According to LAK + Landauer transport, the Σ87 (11 -7 2)[11-2] symmetric tilt grain boundary in bcc Ta (remark: the same calculation in r2SCAN missed its lab check; may depend on the cell's size) has a RA of 0.821 fΩ m², an electron reflection coefficient R (mean) of 57.4 % and an area-normalized Landauer conductance of 0.6996 ×10¹⁵ S/m².

According to LAK + Landauer transport, the Σ77 (8-23)[11-2] symmetric tilt grain boundary in bcc W (remark: the same calculation in r2SCAN missed its lab check) has a RA of 1.75 fΩ m², an electron reflection coefficient R (mean) of 56.9 % and an area-normalized Landauer conductance of 0.3248 ×10¹⁵ S/m².

At the r2SCAN + Landauer transport level, the Ru-substituted Σ27 (1 -4 1)/(-11 -4 5) asymmetric boundary (Al site, θ = 35.4°) of CsCl-type RuAl (lowest arrangement found, 3.53 antisite atoms per nm²) (remark: this method missed its lab check on pure metals' clean boundaries; without spin, though a magnetic state lies lower) shows a RA of 1.77 fΩ m², an electron reflection coefficient R (mean), (1 -4 1) side incidence of 69.7 %, an electron reflection coefficient R (mean), (-11 -4 5) side incidence of 70.8 % and an area-normalized Landauer conductance of 0.3966 ×10¹⁵ S/m².

According to PBEsol + Landauer transport, the C54 TiSi2(001) / 4 atomic planes of Mo2N (fcc metal with ordered N in half of its octahedral holes)(001) / C54 TiSi2(001) junction (listed from the bottom up, matched at 7:8:7 surface cells, strained by up to 2%, each crystal's close-packed rows turned from the last one's by 14° then 14°, with a the shortest axis and c the longest) (remark: the same calculation in r2SCAN missed its lab check on sharp joins of pure metals; an idealized interface) has a RA of 4.09 fΩ m², an electron reflection coefficient R (mean) of 68.5 % and an area-normalized Landauer conductance of 0.1674 ×10¹⁵ S/m².

According to PBEsol + Landauer transport, the fcc Ir(111) / D023 Al3Zr(114) junction (listed from the bottom up, matched at 28:3 surface cells, strained by up to 1.4%, each crystal's close-packed rows turned from the last one's by 13°) (remark: the same calculation in r2SCAN missed its lab check on sharp joins of pure metals; an idealized interface) has a RA of 1.91 fΩ m², a mean reflection coefficient for electrons arriving from the bottom Ir layer of 85.0 %, a mean R for electrons entering the interface from the upper Al<sub>3</sub>Zr of 24.9 % and an area-normalized Landauer conductance of 0.2881 ×10¹⁵ S/m².

At the PBEsol + Landauer transport level, the Σ41 (443)[1-10] symmetric tilt grain boundary in fcc Ir (remark: the same calculation in r2SCAN missed its lab check; a lower structure may exist) shows a RA of 0.505 fΩ m², an electron reflection coefficient R (mean) of 49.3 % and an area-normalized Landauer conductance of 0.9770 ×10¹⁵ S/m².

At the PBEsol + Landauer transport level, the fcc Cu(111) / 7 atomic planes of N-terminated rock-salt TiN(111) / hcp Ru(0001) junction (listed from the bottom up, matched at 13:9:12 surface cells, strained by up to 2.5%, each crystal's close-packed rows turned from the last one's by 14° then 30°) (remark: the same calculation in r2SCAN missed its lab check on sharp joins of pure metals; an idealized interface) shows a RA of 2.75 fΩ m², a mean reflection coefficient for electrons arriving from the bottom Cu layer of 74.2 %, an average reflection probability R for electrons incident from the upper Ru side of 83.3 % and an area-normalized Landauer conductance of 0.2867 ×10¹⁵ S/m².

At the r2SCAN + Landauer transport level, the Σ29 (423)[11-2] symmetric tilt grain boundary in CsCl-type NiAl (remark: this method missed its lab check on pure metals' clean boundaries) shows a RA of 0.517 fΩ m², an electron reflection coefficient R (mean) of 35.4 % and an area-normalized Landauer conductance of 0.6843 ×10¹⁵ S/m².

According to LAK + Landauer transport, the Σ73 (981)[-111] symmetric tilt grain boundary in fcc Cu (remark: the same calculation in r2SCAN missed its lab check; may include another fault beside the boundary; a lower structure may exist; may depend on the cell's size; the boundary changed form in its last relaxation) has a RA of 0.0565 fΩ m², an electron reflection coefficient R (mean) of 6.19 % and an area-normalized Landauer conductance of 1.095 ×10¹⁵ S/m².

According to LAK + Landauer transport, the Al-terminated θ-CuAl2(110) / 8.2 O atoms per nm² / Al2-terminated θ-CuAl2(110) junction (listed from the bottom up, close-packed rows parallel) (remark: the same calculation in r2SCAN missed its lab check on sharp joins of pure metals; an idealized interface) has a RA of 1.10 fΩ m², an electron reflection coefficient R (mean) of 49.2 % and an area-normalized Landauer conductance of 0.4469 ×10¹⁵ S/m².

At the r2SCAN + Landauer transport level, the Σ59 (7-13)[11-2] symmetric tilt grain boundary in rock-salt ZrN (remark: this method missed its lab check on pure metals' clean boundaries; may not be converged) shows a RA of 1.58 fΩ m², an electron reflection coefficient R (mean) of 63.5 % and an area-normalized Landauer conductance of 0.4018 ×10¹⁵ S/m².

At the r2SCAN + Landauer transport level, the 60-degree asymmetric boundary where the (-9 3 4) face of one C11b MoSi<sub>2</sub> grain meets the (-5 -1 20) face of another (remark: this method missed its lab check on pure metals' clean boundaries; a lower structure may exist; sensitive to the cell, as the crystal has few channels; a form of nearly equal energy has another resistance) shows a RA of 21.0 fΩ m², an electron reflection coefficient R (mean), (-9 3 4) side incidence of 70.5 %, an electron reflection coefficient R (mean), (-5 -1 20) side incidence of 75.0 % and an area-normalized Landauer conductance of 0.03460 ×10¹⁵ S/m².